Calculated properties

* aqueous-phase Si–Br cleavage through HF attack on a Si(SiH₃)₃–Br cluster representing silicon after halogen etching, no further explicit waters, etchant at 1 mol/L, direct path with no adduct: LC-ωPBE-D3(BJ)/SMD//B3LYP-D4 (remark: this method missed its lab check; the change with temperature is unreliable) log10 of the Eyring rate per bond in s⁻¹ (80 °C, 1 mol/L of etchant) -12.4